With r2SCAN, we obtain for the Mg₂Cu–c-BN(001) interface an interfacial energy of 3.83 J m⁻². With r2SCAN, we obtain for ZrW2 on Si(111) an interfacial energy of 0.01 J m⁻². With r2SCAN, we obtain for the ScAg₄–ZnO(0001) interface an interfacial energy of -1.95 J m⁻². Calculations on Nb2AlC on AlGaN2(10-10) with r2SCAN yield an interfacial energy of -0.20 J m⁻².